GeSe3 (P21/m) by r2SCAN+rVV10 -> compression modulus 24 GPa; vs expt.: GeSe3 (amorphous): bulk modulus 13.69 GPa (derived from Young's modulus and Poisson's ratio)
Sc6O5 (C2/m), (021) surface, sites: 1 by RPA, on RPBE's structures -> hydrogen adsorption energy in the random phase approximation -1.23 eV
SiTe4Tl2Zn(110) slab (I-42m) by r2SCAN+rVV10 -> surface energy per unit area 0.3 J m-2
Bi3SbS6 (P21/m) by G0W0 with spin-orbit coupling -> computed band gap 1.3 eV
S6Sc5 (C2/m) by r2SCAN+rVV10 -> formation energy -2.2 eV per atom
V4MoMn (P4/mmm) by r2SCAN -> Wulff shape elongation 1.02, Wulff shape flatness 1, surface energy weighted by Wulff facet area fractions 2.589 J m-2, formation energy of a 5-nanometer particle 0.170 eV per atom
Ga2P4SnZn (I-42m) by r2SCAN, of the electrons alone, at long wavelengths -> index of refraction (n) 3.156, birefringence magnitude 0.000
Ta5W3(112) slab (P4/mmm) by r2SCAN+rVV10 -> work function Φ 4.3 eV
CdIn4Sb4Se(11-23) slab (R3m) by r2SCAN+rVV10 -> surface energy per unit area 0.6 J m-2
Cu4Hf3 (I4/mmm) by r2SCAN -> formation energy -0.1 eV per atom
Ca2N8Si5 (Cc) by HSE06's gap, shifted by Allen-Heine-Cardona theory (r2SCAN) and a learned potential's expansion (of a structure that only it relaxed) -> E_g (300 K, r2SCAN phonons) 4.10 eV
TaPt6Zn (Fm-3m) by r2SCAN -> shear modulus 106 GPa, E 279 GPa
ScBr (R-3m) by r2SCAN+rVV10 -> mass density 4.03 g/cm³, energy relative to competing phases 23 meV atom⁻¹, cohesive energy per atom 4.18 eV per atom, density of states at the Fermi level 0.55 per eV per atom
O16P3SSb4 (Cm) by vdW-DF-cx (remark: the magnetic order is undecided) -> total magnetic moment per atom 0.0 Bohr magnetons per atom
La3Ni2O7-2222(111) slab (Cmcm) by r2SCAN -> surface energy per unit area 1.2 J m-2
Ge2Li4N6Sr3 (C2/m) by a search for surface states (r2SCAN) -> computed band gap narrowing due to unoccupied surface states 0.88 eV, computed extent of occupied surface states into the band gap 0.01 eV, computed total extent of surface states into the band gap 0.89 eV